a-HfO₂ slab with 6.7 surface OH per nm², reaction [C4H7O2]* + HfCl4 → Cl* + [C4H7O2]HfCl3* at a full inhibitor layer of butanoic acid (bound by nPrCOOH + OH* → C4H7O2* + H2O; 5.0 per nm²), surface cell area 1.19 nm², p = 10 Pa by transition-state theory on rev-vdW-DF2//r2SCAN+rVV10 (remark: not checked against measurements; a higher saddle may lie on the way; an unconfirmed saddle; in the adsorbed product the ligand only bridges to the surface; one patch of a glass that a learned potential made; the product can fall back, so it assumes a further step that takes 1 s; with estimated vibrations) => log10 of net reaction events per site per second at 150 °C, disregarding competing reactions -15.7, log10 of net reaction events per site per second at 250 °C, disregarding competing reactions -15.3, log10 of net reaction events per site per second at 350 °C, disregarding competing reactions -15.0